Computed values

LC-ωPBE-D3(BJ)/SMD//B3LYP-D4 run on the aqueous cleavage of the Si-C bond of SiH-CH2 at a corner of the cage Si4(CH2)6, whose other corners bear H (a cluster model of SiC) by water, 3 further explicit waters, in pure water, an alternative to the lowest path found, direct path with no adduct (remark: this method missed its lab check) finished: Gibbs energy barrier at 25 °C (largest rise from the reactants or any minimum reached first) = 236.4 kJ/mol
rev-vdW-DF2 run on (100) face of bare copper, ordered monolayer of the phosphonic acid C11H23O3P (R-PO(OH)2 → RPO3H* + ½ H2, R = undec-10-enyl), packing density 4.51 molecules/nm², 2 per supercell (remark: not checked against measurements) finished: reaction energy per molecule (from the uncoated surface and the gas, negative if favourable) = -2.53 eV, reaction energy per area (from the uncoated surface and the gas, negative if favourable) = -11.4 eV/nm², work function of the uncoated surface = 4.81 eV
ωB97X-D3(BJ) run on gas-phase reaction Mo(CO)5 + SiF(OH)(OSiH3)2 → MoH(OSiF(OSiH3)2)(CO)5, second reactant: a molecular model of a silanol beside a fluoride; surface modeled: silica (remark: the path may end in a higher isomer of the product) finished: H-O distance (broken bond, in the product) = 3.66 Å, H-O Mayer bond order (broken bond, in the product) = 0.00, Mo-H Mayer bond order (new bond in the product) = 0.69
GGA-PBEsol run on clean Si0.75Ge0.25(001) with the 2×1 reconstruction, band of the wag of SiH2 bonded to two Si (mixed with the twist of SiH2 bonded to two Si; one mode per cell) at the reacting site after the step Si2H6(g) → Si2H5* + H* (at the two atoms of one dimer (bare Si and bare Si)), in-plane cell area of 2.4 nm² (remark: not checked against measurements; the product may have lower forms) finished: infrared intensity (per cell, field normal to the surface) = 1.0 km/mol